Computed values

| compound | symmetry | case | functional | remark | surface energy σ [J m-2] |
|---|---|---|---|---|---|
| Y2Sc2CSb2 | I4/mmm | (100) surface, 11.1 Å film | MS1 | doubtful: it includes the strain energy of another functional's geometry | 1.08 |
| PtAg3 | Pm-3m | (311) surface, 4.8 Å film | HSE06 | doubtful: it includes the strain energy of another functional's geometry | 1.10 |
| HfCo$_2$B$_2$ (100) | I4/mmm, tetragonal | 3.4 Å film | HSE06 | doubtful: it includes the strain energy of another functional's geometry | 3.49 |
| Ti$_5$Ge (010) | Cmmm, orthorhombic | 12.7 Å film | PBEsol | - | 2.14 |